First-principles data

Sn₂AgNaTe₄ (No. 166)
functional: r2SCAN+rVV10
magnetization M: 0.00 Bohr magnetons per atom

In₂AgSbBr₆ (No. 225)
functional: r2SCAN+rVV10
magnetization M: 0.00 Bohr magnetons per atom

Al₂BeTh₂Si (No. 44)
functional: r2SCAN
magnetization M: 0.00 Bohr magnetons per atom

PdCuLiO₂ (No. 63)
functional: r2SCAN
magnetization M: 0.00 Bohr magnetons per atom

Zr3CN2 (P-3m1)
functional: r2SCAN
magnetization M: 0.00 Bohr magnetons per atom

TcBa₂NaH₆ (No. 225)
functional: r2SCAN
magnetization M: 0.00 Bohr magnetons per atom

AlPdMgLi (No. 216)
functional: r2SCAN
magnetization M: 0.00 Bohr magnetons per atom

Pb₇Pt₃ (No. 229)
functional: r2SCAN
magnetization M: 0.00 Bohr magnetons per atom

Ru₄ThCeB₄ (No. 22)
functional: r2SCAN
magnetization M: 0.06 Bohr magnetons per atom

MgLi₂I₄ (No. 121)
functional: r2SCAN+rVV10
magnetization M: 0.00 Bohr magnetons per atom

LuCs₂F₅ (No. 119)
functional: r2SCAN
magnetization M: 0.00 Bohr magnetons per atom

NaBBr₄ (No. 63)
functional: r2SCAN+rVV10
magnetization M: 0.00 Bohr magnetons per atom

KAsSe₂ (No. 40)
functional: r2SCAN
magnetization M: 0.00 Bohr magnetons per atom

fluorite-type MgF₂
functional: r2SCAN
magnetization M: 0.00 Bohr magnetons per atom

GaCuPtNi (No. 47)
functional: r2SCAN
magnetization M: 0.00 Bohr magnetons per atom

BaSbO₂Cl (No. 63)
functional: r2SCAN
magnetization M: 0.00 Bohr magnetons per atom

InB₅O₁₀H₂ (No. 5)
functional: r2SCAN
magnetization M: 0.00 Bohr magnetons per atom

Cs2I5Br (P21/m)
functional: r2SCAN+rVV10
magnetization M: 0.00 Bohr magnetons per atom

Ti₂CsSb₂H (No. 123)
functional: r2SCAN+rVV10
magnetization M: 0.00 Bohr magnetons per atom

SrPd2Al3 (P6/mmm)
functional: r2SCAN
magnetization M: 0.00 Bohr magnetons per atom

Sn₃Pt₂PdAc₃ (No. 189)
functional: r2SCAN
magnetization M: 0.00 Bohr magnetons per atom

HfSrAs₂ (No. 166)
functional: HSE06
magnetization M: 0.00 Bohr magnetons per atom

NpS3 (P21/m)
functional: r2SCAN
remark: the magnetic order is undecided
magnetization M: 0.75 Bohr magnetons per atom

HgCsSbSe₃ (No. 9)
functional: r2SCAN+rVV10
magnetization M: 0.00 Bohr magnetons per atom

MoMg₃N₄ (No. 217)
functional: r2SCAN
magnetization M: 0.00 Bohr magnetons per atom

Ga₂Mg₂N (No. 164)
functional: r2SCAN+rVV10
magnetization M: 0.00 Bohr magnetons per atom

α-Al₃Y
functional: r2SCAN
magnetization M: 0.00 Bohr magnetons per atom

SnPo2 (P-3m1)
functional: r2SCAN
magnetization M: 0.00 Bohr magnetons per atom

half-Heusler NiHoSb
functional: r2SCAN
remark: 4f moments left out
magnetization M: 0.00 Bohr magnetons per atom

TiAuAl (F-43m)
functional: PBEsol
magnetization M: 0.00 Bohr magnetons per atom

Sr2Ru2Ge (Immm)
functional: r2SCAN
magnetization M: 0.00 Bohr magnetons per atom

Cu₂ZrSc (No. 225)
functional: r2SCAN
magnetization M: 0.00 Bohr magnetons per atom